Calculated properties

Within r²SCAN+rVV10, Sc(OH)₂Br (space group Cc, #9) is found to have an average volume per atom of 13.8 Å3/atom. Nb₄WSi₃ (space group I4/mcm, #140) was studied in r2SCAN, where its average volume per atom equals 15.6 Å3/atom. Within r2SCAN, PbGeF₈ (space group P4₂/m, #84) is found to have an average volume per atom of 16.6 Å3/atom. CaFe₂Ge₂ (space group C2/m, #12) was studied in PBE, where its average volume per atom equals 16.9 Å3/atom. Within r2SCAN, Ca₂Be₂ZrN₄ (space group R3̄m, #166) is found to have an average volume per atom of 11.1 Å3/atom. Within r²SCAN+rVV10, BaCdSe2 (space group Pnma) is found to have an average volume per atom of 29.6 Å3/atom. Within r²SCAN+rVV10, PrThAsTe (space group P4/mmm, #123) is found to have an average volume per atom of 29.5 Å3/atom. Within r²SCAN+rVV10, GdWO4Br (space group C2/m) is found to have an average volume per atom of 18.2 Å3/atom.